Simulation summary

Al3V3C4O4 [Pm], neutral missing O atom (next to 3 V), 28-site supercell by DFT (r2SCAN) => density of states within about 0.4 eV of the Fermi energy 0.229 states/eV per atom, degree of spin polarisation around EF 65.98 %, total spin magnetic moment of the cell 5.236 μB, max. atomic spin moment ms 1.208 μB
TaAs, (100) film, about 9 Å thick by HSEsol => work function Φ 5.02 eV
TiN, (110) slab, film thickness 6.0 Å by PW91 => density of states within about 0.2 eV of the Fermi energy 0.556 states/eV per atom
Na5LiC6 [Imm2], (010) slab, film thickness 18.2 Å by DFT (LDA) => IP 4.94 eV
ZrO2 [P42/nmc], (100) surface, 7.2 Å film by revPBE => surface energy 0.79 J m-2; vs measured: ZrO2 (tetragonal, P42/nmc): mean surface energy = 0.9 J/m² (powder, nanostructure, surface enthalpy, nanocrystalline, area from XRD crystallite size, oxide melt solution calorimetry)
ordered Sn0.2Si0.3Ge0.5 [Cm], As dopant on a Ge site (site 2 of 5), site fraction 1/15 by DFT (r2SCAN) => lattice parameter a 7.127 Å, unit-cell parameter b 4.107 Å, lattice parameter c 16.79 Å, average of the 4 shortest interatomic distances from the doping site 2.573 Å, change in average atomic volume 0.843 %
LaB5C [P4mm], N dopant on a C site, site fraction 1/4 by DFT-PBE (remark: doubtful) => ΔE_sub 1.45 eV
WSe2, Ga dopant on a W site in a sheet, site fraction 1/12 by DFT-PBE (remark: doubtful: the moment doesn't fit the electron count, so bands are partly filled on this k-mesh) => total spin magnetic moment of the cell 0.592 μB, max. atomic spin moment ms 0.065 μB
Ge2Sc2Te5 [P-3m1], neutral interstitial Te, supercell size: 36 atoms, reference: pure elements by DFT (r2SCAN) (remark: doubtful: it includes the strain energy of another functional's geometry) => defect formation enthalpy ΔHf 2.24 eV
Ga2TeSe [P-3m1], sheet, 2 layers by PBE+D3(BJ) => EA 4.30 eV
beta-PtI2 [P21/c] by HSE06@PBE => calculated Eg 1.84 eV
Mg3Zn2O5 [C2/m], neutral O vacancy (next to 2 Mg and 4 Zn), 30-atom cell, from the pure elements by DFT (r2SCAN) (remark: doubtful: it includes the strain energy of another functional's geometry) => defect formation enthalpy ΔHf 5.51 eV
WSeTe [P6_3mc] by PBE+D3(BJ) => lattice parameter a 3.382 Å, lattice parameter c 13.21 Å, density ρ 9.912 g/cm^3, mean distance to the closest neighbouring atom 2.601 Å, mean layer spacing 6.605 Å
CaIn2 [P6_3/mmc], La dopant on a Ca site, site fraction 1/12 by PET-OMAD-S (machine-learned potential) => ΔE_sub -0.16 eV
Ta3VO10 [Amm2], Hf dopant on a Ta site (site 3 of 3), site fraction 1/9 by DFT-PBE => total spin magnetic moment of the cell 1 μB, max. atomic spin moment ms 0.262 μB
W3Ag [Pm-3m], (111) surface, 9.2 Å film by EAM (force field) => surface energy 1.82 J m-2
HfZr2N3 [P-3m1] by DFT-PBEsol => formation enthalpy -1.92 eV atom⁻¹
NiGe, (100) slab, approximately 8 Å thick, with Al on the outermost Ge sites by DFT-PBEsol => work function Φ 4.25 eV
Ti4SiPd [P-6m2], (11-20) slab, film thickness 4.5 Å by DFT-PBE => work function Φ 3.96 eV
Pt3Se4S2 [R3] by DFT-PBEsol => atomic volume 19.1 Å³ per atom
SrMn2As2 [P-3m1], (11-20) slab, film thickness 5.9 Å by DFT-PBEsol (remark: not the ground state) => density of states within about 0.2 eV of the Fermi energy 0.596 states/eV per atom, degree of spin polarisation around EF 26.41 %, max. atomic spin moment ms 2.696 μB
Ir3Rh [I4/mmm], (100) slab, film thickness 3.8 Å by DFT-PBEsol => work function Φ 5.66 eV
ScTi3N4 [Pm-3m] by DFT-PBE => formation enthalpy -1.76 eV atom⁻¹
1T-PtSe2 [P-3m1], free-standing 2D crystal, 5-layer-thick film by DFT-PBE => work function Φ 4.78 eV